Cl-terminated (1̄11) surface of monoclinic HfO₂ with 9.2 Cl atoms per nm², ligand transfer Cl* + CH3COOH → CH3COO* + HCl, which hands CH3COO to a top Hf atom (originally bonded to 4 O and 3 Cl), 1.31 nm² surface cell; r2SCAN+rVV10 (remark: a far lower form of the product probably exists; includes the strain of a crowded layer; the product has a lower form); length of the new O-Hf bond in the product 2.20 Å
glassy HfF₄, ligand transfer F* + Hacac → acac* + HF, which hands acac to a top Hf atom (originally bonded to 6 F), 1.39 nm² surface cell; r2SCAN+rVV10 (remark: one site of one small amorphous model); length of the new O-Hf bond in the product 2.06 Å